rev-vdW-DF2 run on MoTe2, Cr_{Mo} center in a sheet, 1 out of 12 finished: IP = 5.0 eV
r²SCAN run on Zr2Nb3Fe in R-3m finished: DOS within ~0.4 eV of EF = 0.859 states/eV per atom
r2SCAN+D3(BJ)-ATM run on CuInTe2 in I-42d, Sc substituting for Cu, 1 in 8 (remark: doubtful) finished: substitutional energy = -0.6 eV
PBEsol run on monoclinic ordered Sn0.375Ge0.5625Si0.0625 in Cm, no. 8, V_{Sn}[0] center (site 1 of 6), pure-element reservoirs, 32-atom supercell (remark: doubtful: it relaxed to a cell whose proportions differ from the given one's by over 8%) finished: E_f = 0.9 eV
optB88-vdW run on orthorhombic K2Pd3Te4(001) slab in Fmmm, no. 69, 6.7 Å thick finished: IP = 3.7 eV
mBEEF run on monoclinic Sc3InAl2N6 in Pm, no. 6, Pb_{Sc} center (site 2 of 3), 1 out of 12 finished: net spin magnetisation per cell = 1 Bohr magnetons, maximum local spin moment = 0.255 Bohr magnetons
HSE06 run on orthorhombic Ti2VO6(010) slab in Pnnm, no. 58, 9.9 Å thick finished: IP = 7.2 eV
HISS run on monoclinic BaYCuSe3(010) slab in P21/m, no. 11, 8.2 Å thick finished: IP = 5.6 eV
TM run on rhombohedral Y2Sc2GaN5 in R-3m, no. 166, Sc_{i}[0] center, pure-element reservoirs, 30-atom supercell (remark: doubtful: it includes the strain energy of another functional's geometry) finished: E_f = 1.8 eV
HSE06 run on stannite Ag2CdGeSe4 in I-42m, (100) surface, 14.7 Å film finished: theoretical band-gap energy = 1.3 eV
PBEsol run on orthorhombic BaScAgS2Se(110) slab in Cmcm, no. 63, 7.7 Å thick finished: IP = 4.6 eV
PBEsol run on tetragonal MgLaSn6 in P4/mmm, no. 123, V_{La}[0] center, simulation box of 32 atoms finished: DOS within ~0.4 eV of EF = 0.468 states/eV per atom